1. InAlSb2 (P-4m2, tetragonal), +0.8% strain applied along the [001] axis: DFT (PBE) energy relative to the unstrained cell 0.326 meV/atom, uniaxial stress, positive in tension 0.370 GPa
2. Fe3Co2Ni (Cmmm, orthorhombic): MACE-MPA-0 (machine-learned potential) volume 12 Å³ per atom
3. LaPt5 (P6/mmm, hexagonal), -1.6% strain applied along the [1-100] axis: DFT (r2SCAN) (remark: doubtful) density of states within about 0.2 eV of the Fermi level 0.682 states/eV per atom
4. Pb3ZrTi2O9 (P4mm, tetragonal), ε = +2.4% along [001], all other strain components zero: DFT (PBE) electron effective mass 1.04 electron masses